First-principles data

With HSE06, we obtain for GeO8Zr3 [No. 215] (remark: without LO-TO splitting) a highest Γ-point phonon frequency of 769 1/cm. With GFN1-xTB (tight binding), we obtain for Cu4I5Li [No. 166] (remark: without LO-TO splitting) a highest Γ-point phonon frequency of 297 1/cm.